DFT results

amorphous InGaZnO4 with 6.9 OH groups/nm², Ga atom (in C2H6GaO; bonded to C and O, and to 2 O of the surface) of the adsorbed product of the step O-GaEt2* + H2O → O-GaEt(OH)* + C2H6 (earlier: GaEt3 binds at O-H and loses Et as C2H6), coverage 0.86 per nm² by r2SCAN ΔSCF on r2SCAN+rVV10 geometries (remark: its lab check passed, but had no case like this; one small patch, and a learned potential made the glass; the surface is metastable, as it has a lower form; its calibration, in a metal, may not carry over; the product may have lower forms) => binding energy E_b of the gallium 2p3/2 level with respect to the vacuum level of the surface without adsorbates (calibrated to one measured line) 1122.32 eV